PBE0@PBE run on SnSSe (space group P63mc, #186), isolated sheet, 1 layer finished: calculated direct band gap = 2.884 eV